First-principles data

rutile tin dioxide / r2SCAN meta-GGA / lattice constant a: 4.765 Å / lattice constant c: 3.207 Å; vs measured: a = 4.737, c = 3.186 Å (rutile, 298 K)
wurtzite AlN co-doped with Ga (12.5% of cation sites) and La (12.5% of cation sites), stress-free, one quasi-random Al36Ga6La6N48 cell / HSE06 hybrid DFT (remark: not checked against measurements) / lattice constant a: 3.220 Å / lattice constant c: 5.157 Å
GaN:Ca,Hf (4.17 and 4.17 cat%, respectively), layered hexagonal structure with the layers fixed flat, stress-free, one quasi-random Ga44Ca2Hf2N48 cell / DFT (PBEsol) (remark: not checked against measurements) / lattice constant a: 3.356 Å / lattice constant c: 4.692 Å
polar orthorhombic (Pca21) HfO2 with Sc on 6.25% of the cation sites and W on 3.12% of the cation sites, stress-free, one quasi-random Hf29Sc2WO64 cell / HSE06 hybrid DFT (remark: not checked against measurements) / lattice constant a: 5.245 Å / lattice constant b: 5.024 Å / lattice constant c: 5.057 Å
rutile TiO2 with 1 Al for Ti and 1 interstitial H in 8 formula units, lowest arrangement found, (110) film at 0% biaxial strain, space group P1, the ideal rutile cell's axes a ≤ b / DFT-LDA (remark: not checked against measurements) / lattice constant a: 4.464 Å / lattice constant b: 4.615 Å / lattice constant c: 2.913 Å / volume per formula unit: 30.01 Å³ / largest deviation of a cell angle from 90°: 0.7 degrees
perovskite cell of 4 SrTiO3 units with 3 of its strontium atoms replaced by barium, lowest arrangement found, (110) film at +2% biaxial strain, space group Pm, pseudocubic axes a ≤ b / DFT (PBEsol) (remark: not checked against measurements; for one orientation of the dopants) / lattice constant a: 3.987 Å / lattice constant b: 3.987 Å / lattice constant c: 4.045 Å / volume per formula unit: 64.26 Å³ / mean bond angle at the anions that join octahedra: 170.9 degrees / largest deviation of a cell angle from 90°: 1.7 degrees
wurtzite GaN with La on 41.7% of the cation sites, stress-free, one quasi-random Ga28La20N48 cell / HSE06 hybrid DFT (remark: not checked against measurements) / lattice constant a: 3.572 Å / lattice constant c: 5.535 Å
rutile-structured TiO2 with Al-for-Ti and F-for-O substitutions (1 and 1, respectively, per 8-f.u. supercell), lowest arrangement found, stress-free, space group Cm, the ideal rutile cell's axes a ≤ b / DFT-LDA (remark: not checked against measurements) / lattice constant a: 4.537 Å / lattice constant b: 4.537 Å / lattice constant c: 2.914 Å / volume per formula unit: 30.00 Å³ / largest deviation of a cell angle from 90°: 0.8 degrees
polar orthorhombic Hf0.5Zr0.5O2 (space group 29) with a cation-site Sn fraction of 12.5%, stress-free, one quasi-random Hf14Zr14Sn4O64 cell / r²SCAN+rVV10 (remark: not checked against measurements) / lattice constant a: 5.263 Å / lattice constant b: 5.032 Å / lattice constant c: 5.068 Å
rutile TiO2 with 1 Te for Ti in 8 formula units, stress-free, space group Cm, the ideal rutile cell's axes a ≤ b / r²SCAN+rVV10 (remark: not checked against measurements) / lattice constant a: 4.637 Å / lattice constant b: 4.637 Å / lattice constant c: 3.008 Å / volume per formula unit: 32.33 Å³ / largest deviation of a cell angle from 90°: 0.7 degrees
Al0.67Sc0.33N in the NaCl (B1) structure containing 33.3% gallium on the metal sites, stress-free, one quasi-random Sc16Al16Ga16N48 cell / DFT-LDA / lattice constant a: 4.227 Å
Pca21-phase ZrO2 with tin on 3.12% of its cation sites and charge-uncompensated vacancies on 1.56% of its O sites, stress-free, one quasi-random Zr31SnO63 cell / r²SCAN+rVV10 (remark: not checked against measurements) / lattice constant a: 5.282 Å / lattice constant b: 5.052 Å / lattice constant c: 5.092 Å
Pd3S (space group Cmcm), axes b < c < a / r2SCAN meta-GGA / lattice constant a: 7.360 Å / lattice constant b: 5.351 Å / lattice constant c: 6.410 Å
zb-ZnO:Mg with Mg on 66.7% of cation sites, stress-free, one quasi-random Mg32Zn16O48 cell / r²SCAN+rVV10 (remark: not checked against measurements) / lattice constant a: 4.546 Å
Al0.67Sc0.33N in the NaCl (B1) structure containing 4.17% gadolinium on the metal sites, stress-free, one quasi-random Al30Sc16Gd2N48 cell / r²SCAN+rVV10 (remark: not checked against measurements) / lattice constant a: 4.264 Å
zb-Al0.75Sc0.25N:La with La on 16.7% of cation sites, stress-free, one quasi-random Al28Sc12La8N48 cell / DFT-LDA (remark: not checked against measurements) / lattice constant a: 4.625 Å